First-principles data

compound, symmetry, functional, volume [Å³/atom]
MgLaNO, Pca21, DFT (r2SCAN), 15.7